| Compound | Space group | Theory | Average Bader volume of Zr [Å^3] | Average Bader volume of Pd [Å^3] | Average Bader volume of Cu [Å^3] |
|---|---|---|---|---|---|
| ZrPd6Cu | P4/mmm, tetragonal | r2SCAN | 12.1 | 16.2 | 11.8 |